Computed values

HfSSe (C2/m) (at 6 GPa) was studied in PBE+D3(BJ) (remark: without LO-TO splitting), where its highest Γ-point phonon frequency equals 330 cm-1.
Within DFT-PBEsol, a 2D sheet of SnPt$_2$S$_2$Te$_3$Se (+1.2% uniaxial strain along a shortest lattice vector) is found to have a CBM effective mass of 0.96 m_e.
Hf$_3$NbN$_4$ (#12) (+1.2% biaxial strain in the (010) plane) was studied in DFT-PBEsol, where its average DOS within approximately ±0.2 eV of the Fermi level equals 0.321 states/eV per atom, its energy relative to the unstrained structure equals 5.288 meV atom⁻¹ and its ⟨σ$_∥$⟩ (tension positive) equals 6.579 GPa.
Within DFT (LDA), AlGaAs$_2$ (#6) is found to have a calculated energy gap of 0.93 eV.
Fe$_2$CoNi$_3$B$_6$ (#38) (-1.5% biaxial strain in the (010) plane) was studied in DFT-PBEsol, where its a equals 2.952 Å, its cell length b equals 8.709 Å, its lattice parameter c equals 7.153 Å, its calculated density equals 7.432 g/cm³, its mean nearest-neighbour (NN) spacing equals 1.920 Å and its shortest Co–X distance (X in the first shell) equals 2.050 Å.
Within DFT-PBE, TiPtNi$_2$Si$_4$ (#6) is found to have an average DOS within approximately ±0.2 eV of the Fermi level of 0.472 states/eV per atom.
Within r²SCAN+D3(BJ)-ATM, Y$_2$Ga$_2$AlInN$_6$ (#1) (P1 order with 43% unlike pairs) is found to have an atomic volume of 13.6 Å^3/atom.
Pb2FeNb6O18 (R3) was studied in DFT (r2SCAN), where its magnetization M equals 0.15 Bohr magnetons per atom.
TaCdSe$_2$ (#187) was studied in DFT-PBE, where its second-order elastic constant C$_{13}$ equals 11.24 GPa, its second-order elastic constant C$_{33}$ equals 54.46 GPa, its second-order elastic constant C$_{44}$ equals 5.99 GPa and its Poisson's ratio ν$_H$ in the Hill approximation equals 0.288.
Within DFT-PBE, HfTa (#221) is found to have a calculated density of 14.90 g/cm³ and a mean nearest-neighbour (NN) spacing of 2.963 Å.
PdRuSi$_2$ (#11) (+1% biaxial strain in the (001) plane) was studied in DFT-PBE, where its maximum distance from Si to its first-shell neighbors equals 3.154 Å and its out-of-plane strain normal to (001) equals -0.787 %.
Within r²SCAN+D3(BJ), α-lithium aluminum oxide (#166) (+1.5% biaxial strain in the (0001) plane, other dimensions held) is found to have a hole effective mass (harmonic mean over directions) of 1.764 m_e.
Within DFT-PBEsol, InGaAsSb (#25) (+1.2% biaxial strain in the (100) plane) is found to have a maximum distance from In to its first-shell neighbors of 2.788 Å and an out-of-plane strain normal to (100) of -0.746 %.
Within DFT-PBE, Pr$_2$Cr$_{12}$Ni$_9$C$_6$ (#225) is found to have an atomic volume of 10.8 Å^3/atom.
Gd2Pd2Sn (P4/mbm) was studied in PBE+U, where its a equals 7.817 Å and its lattice parameter c equals 3.755 Å.
Within DFT-PBE, YAl$_7$N$_8$ (#156) is found to have a calculated density of 3.531 g/cm³, a mean nearest-neighbour (NN) spacing of 1.926 Å, an a of 3.194 Å, a lattice parameter c of 20.74 Å and a ⟨d$_{NN}$⟩ (Y site, 4-fold coordination) of 2.174 Å.